First-principles data

## Ca6SiGeN2 (Fm-3m, no. 225)
PBEsol results
formation energy: -0.75 eV atom⁻¹

## Al2TaTi (I4/mmm, no. 139)
r²SCAN results
formation energy: -0.39 eV atom⁻¹

## ordered MoS1.5Te0.5 (P3m1, no. 156)
r²SCAN+rVV10 results
formation energy: -0.81 eV atom⁻¹

## BiVO4 (Cmmm)
vdW-DF-cx results
formation energy: -1.80 eV atom⁻¹

## LiInO (P4/mmm, no. 123)
LDA results
formation energy: -1.37 eV atom⁻¹

## platinum digermanide (Pnnm, no. 58)
PBEsol results
remark: doubtful: it includes the strain energy of another functional's geometry
formation energy: -0.38 eV atom⁻¹

## Mg4PbSeTe4 (R3m, no. 160)
PBEsol results
formation energy: -0.73 eV atom⁻¹

## Ru2Sr3O5Br2 (I4/mmm, no. 139)
LDA results
remark: doubtful: it includes the strain energy of another functional's geometry
formation energy: -2.12 eV atom⁻¹

## rock salt lanthanum monotelluride (Fm-3m, no. 225)
WC results
formation energy: -1.60 eV atom⁻¹
measured: formation enthalpy -279.2 kJ/mol, or -1.447 eV/atom (298 K, Knudsen effusion mass spectrometry)

## NbAg3Se4 (Imm2, no. 44)
PBE results
remark: doubtful: it includes the strain energy of another functional's geometry
formation energy: -0.25 eV atom⁻¹

## HgCdSeTe (R3m)
PBEsol results
formation energy: -0.21 eV atom⁻¹

## SbFeNi2O6 (R3, no. 146)
LDA results
remark: doubtful: it includes the strain energy of another functional's geometry
formation energy: -1.31 eV atom⁻¹

## CdK2Se2O6 (R-3m, no. 166)
PBEsol results
remark: doubtful: it includes the strain energy of another functional's geometry
formation energy: -1.33 eV atom⁻¹

## NiLiCsF6 (F-43m, no. 216)
PBEsol results
formation energy: -2.06 eV atom⁻¹

## Pt6Co5Fe (Cmmm, no. 65)
PBE results
formation energy: -0.11 eV atom⁻¹

## Cd6SSe4Te (P3m1, no. 156)
PET-OMat-S (machine-learned potential) results
formation energy: -0.59 eV atom⁻¹

## Sc3InO6 (R3, no. 146)
r²SCAN results
remark: doubtful: it includes the strain energy of another functional's geometry
formation energy: -3.35 eV atom⁻¹

## SnIn2NiO6 (P-6m2, no. 187)
r²SCAN results
remark: doubtful: it includes the strain energy of another functional's geometry
formation energy: -1.53 eV atom⁻¹

## perovskite-type Rh3YB (Pm-3m, no. 221)
PBEsol results
formation energy: -0.78 eV atom⁻¹

## AuNa2 (I4/mcm, no. 140)
revPBE results
formation energy: -0.27 eV atom⁻¹

## BiInAgNi2 (P3m1, no. 156)
SevenNet-0 (machine-learned potential) results
formation energy: 0.02 eV atom⁻¹

## CrIn2O3 (Pnma, no. 62)
PBE+U results
formation energy: -1.70 eV atom⁻¹

## Ag3InO2 (Pmma, no. 51)
PBE results
formation energy: -0.18 eV atom⁻¹

## PbGeSi4N8 (Pm, no. 6)
PBEsol results
formation energy: -0.56 eV atom⁻¹